Calculated properties

Q: What does DFT-r2SCAN give for Fe8GaN4 (I4/m)?
A: The ΔE_f is 0.17 eV/atom.

Task: estimate the HLE17 result for ZrTeBrI (R3m).
Answer: directionally averaged hole effective mass (harmonic mean) 1.178 m0

Q: What does WC give for davemaoite (CaSiO3) (Pm-3m) (under uniaxial strain of -4.5% in the [001] direction, other dimensions fixed)?
A: The computed min. direct gap is 5.719 eV.

Task: estimate the optB88-vdW result for Sr6Pt2Au (P-31m) (-2.4% biaxial strain parallel to (0001)) (remark: doubtful: the k-mesh, or the interpolation on it, may be too coarse).
Answer: DOS near E_F (about ±0.2 eV) 0.469 states/eV per atom

Q: What does DFT-r2SCAN give for HfVO4 (I4_1md) (+1% [100] uniaxial strain)?
A: The cell length c is 6.063 Å, the ρ is 7.252 g/cm^3, the avg. NN distance r_NN is 1.939 Å, the smallest first-neighbour distance of vanadium is 1.905 Å, the longest V–neighbour distance in the first coordination sphere is 2.030 Å and the mean strain normal to the load axis is -0.127 %.

Task: estimate the DFT-r2SCAN result for cubic TiS2 (-2.4% [001] uniaxial strain).
Answer: ρ 3.180 g/cm^3, avg. NN distance r_NN 2.412 Å, smallest first-neighbour distance of sulfur 2.412 Å, longest S–neighbour distance in the first coordination sphere 2.431 Å and mean strain normal to the load axis 0.782 %
In experiments on unstrained TiS2 (C6, P-3m1), the density is 3.27 g/cm³.

Q: What does DFT-PBEsol give for YbCl2 (Pnnm) (on the lattice of YbBr2)?
A: The K_0 is 17 GPa.

Q: What does SevenNet-l3i5 (machine-learned potential) give for Mn2Ru5Co (P3m1)?
A: The shear modulus (VRH average) is 86.38 GPa, the isotropic Young's modulus in the Voigt–Reuss–Hill (VRH) scheme is 228.4 GPa, the C11 is 352.1 GPa, the C12 is 183.0 GPa, the C13 is 99.69 GPa and the C33 is 460.2 GPa.

Q: What does DFT-PBEsol give for Ti3Co3Al2 (R32)?
A: The DOS near E_F (about ±0.2 eV) is 0.943 states/eV per atom.

Q: What does MACE-MPA-0 (machine-learned potential) give for V6PtAl (Pm-3)?
A: The frequency of the lowest Γ-point optical mode (negative values denote imaginary frequencies) is 100.6 cm^-1.

Task: estimate the r2SCAN+D3(BJ) result for In7GaTe3Se5 (P3m1).
Answer: computed VBM–CBM gap 0.39 eV

Task: estimate the SG4 result for KCuBi2O2S2 (P-4m2).
Answer: CBM effective mass 0.20 m0

Task: estimate the PET-OMat-S (machine-learned potential) result for HfTi2Pd4Sb4 (Ama2) (remark: without LO-TO splitting).
Answer: highest-frequency Γ mode without LO–TO splitting 238 cm^-1

Q: What does B1WC give for Ga4TeSe3 (R3m)?
A: The computed VBM–CBM gap is 1.64 eV.

Q: What does MS1 give for Sc3IrZn2 (I4/mmm) (I4/mmm-ordered, unlike-pair fraction 56%)?
A: The DOS near E_F (about ±0.4 eV) is 0.537 states/eV per atom.

Q: What does MS-B86bl give for Pt5Zn (P4/mmm)?
A: The ΔE_f is -0.18 eV/atom.

Q: What does rVV10 give for C5H5BrClN (Pca2_1) (under 0.5 GPa pressure) (remark: without LO-TO splitting)?
A: The highest-frequency Γ mode without LO–TO splitting is 3154 cm^-1.

Task: estimate the DFT-PBEsol result for Hg2TeS (P1).
Answer: cell volume per atom 26.8 Å3/atom

Task: estimate the DFT-r2SCAN result for Zr5Zn (P4/mmm).
Answer: C33 113.0 GPa, C44 64.65 GPa, ν_H 0.331, polycrystalline longitudinal sound velocity 4.644 km/s, aggregate shear-wave velocity V_S 2.335 km/s and θ_D from elastic constants 279.2 K

Q: What does DFT-r2SCAN give for PbBi3O7 (C222_1)?
A: The ρ is 9.331 g/cm^3, the avg. NN distance r_NN is 2.214 Å, the cell parameter a is 7.912 Å, the lattice constant b is 10.90 Å, the cell length c is 7.812 Å and the mean distance d_avg of the 6 nearest atoms from the Pb site is 2.169 Å.

Task: estimate the DFT-PBEsol result for Fe2CoPt8 (C2/m).
Answer: ρ 18.53 g/cm^3, avg. NN distance r_NN 2.633 Å, cell parameter a 13.82 Å, lattice constant b 3.833 Å, cell length c 6.059 Å and β (conventional cell) 104.8 °

Q: What does DFT (LDA) give for K3Ba6Bi2SbO3 (C2/m) (remark: doubtful: it includes the strain energy of another functional's geometry)?
A: The ΔE_f is -1.76 eV/atom.

Q: What does DFT-r2SCAN give for CoAlSi (Pnma)?
A: The ΔE_f is -0.42 eV/atom.

Q: What does DFT-r2SCAN give for ZnSnS (P3m1)?
A: The ΔE_f is -0.21 eV/atom.

Task: estimate the r2SCAN+rVV10 result for MoW3Te8 (Imm2) (+2% biaxial strain in the (010) plane, other dimensions held) (remark: doubtful: two programs disagree under rev-vdW-DF2).
Answer: E_strained − E_unstrained 9.961 meV atom⁻¹

Q: What does DFT-HSE06 give for PbTaNO2 (P4mm)?
A: The computed VBM–CBM gap is 2.02 eV.

Q: What does mBJ give for CsSrBi (P4/nmm)?
A: The CBM effective mass is 0.25 m0.

Q: What does BEEF-vdW give for Fe6NiPtN2 (P4/mmm) (P4/mmm-ordered, unlike-pair fraction 67%)?
A: The DOS near E_F (about ±0.4 eV) is 0.923 states/eV per atom, the spin polarisation near the Fermi level is -63.20 % and the largest on-site spin moment is 2.525 μ_B.

Q: What does DFT-PBEsol give for PdHgIn4 (Fd-3m)?
A: The DOS near E_F (about ±0.4 eV) is 0.359 states/eV per atom and the energy difference ΔE with respect to the P4/mmm ordered configuration is 1.530 meV atom⁻¹.

Q: What does DFT-r2SCAN give for Sc3BN4 (Imm2)?
A: The CBM effective mass is 0.44 m0.

Q: What does DFT-PBEsol give for Ti2FePt (P4/mmm) (remark: without LO-TO splitting)?
A: The highest-frequency Γ mode without LO–TO splitting is 330 cm^-1.

Task: estimate the HSE12s result for AgC2N3 (Pnma) (+2.4% biaxial strain parallel to (100)).
Answer: computed min. direct gap 5.295 eV